Crystal, Space group, Theory, Result
MnFe3O5, Cmcm, r2SCAN+U, magnetisation μ₀M with spins free to rotate 0.04 T; net magnetization per magnetic atom after relaxation of the spin directions 0.09 Bohr magnetons
AgCr3O8, C2/m, r2SCAN+U, magnetisation μ₀M with spins free to rotate 0.00 T; energy of the FM state above the lowest magnetic order (collinear or noncollinear) 5 meV per magnetic atom
rhombohedral Fe3O2(O2)3, R-3m, r2SCAN+U, magnetisation μ₀M with spins free to rotate 0.24 T; net magnetization per magnetic atom after relaxation of the spin directions 0.83 Bohr magnetons
Zn3MnS4, P3m1, r2SCAN+rVV10, magnetisation μ₀M with spins free to rotate 0.00 T; energy of the FM state above the lowest magnetic order (collinear or noncollinear) 160 meV per magnetic atom